First-principles data

r2SCAN meta-GGA predicts that Ba2 Cl1 Cu1 O2 in R-3m has a mean Bader basin volume (Ba) of 27.4 Å³, a mean Bader basin volume (Cu) of 25.5 Å³, a mean Bader basin volume (O) of 17.7 Å³ and a mean Bader basin volume (Cl) of 34.6 Å³.

r2SCAN with spin–orbit coupling gives Ca1 Nb1 O6 V1 in P-31c a valence spin splitting of 0.00 meV, a valence spin splitting coefficient α of 0.00 eV Å, a conduction spin splitting of 0.00 meV and a conduction spin splitting coefficient α of 0.00 eV Å.

r2SCAN meta-GGA gives H3 Ni1 Yb1 in Pm-3m a colour CIELAB (L*) of 61, a colour CIELAB (a*) of -6, a colour CIELAB (b*) of -8 and a colour CIELAB (C*) of 10.

r2SCAN+rVV10 predicts that C22H17As in P21 has an energy of formation of 0.06 eV/atom.

r2SCAN meta-GGA gives B4 Ru1 Zr1 in Cmmm a volume of 9.5 Å³/atom.

r2SCAN meta-GGA gives Al3 Mg8 in P-1 a resistivity times mean free path along worst axis of 17.4 ×10⁻¹⁶ Ω m².

r2SCAN meta-GGA gives Ag1 Sn3 Y2 in Fmmm a colour CIELAB (L*) of 82, a colour CIELAB (a*) of 1, a colour CIELAB (b*) of 4 and a colour CIELAB (C*) of 4.

r2SCAN meta-GGA gives Cl1 Mo1 O4 Sm1 in C2/m a hole mass (along c) of 0.60 m_e.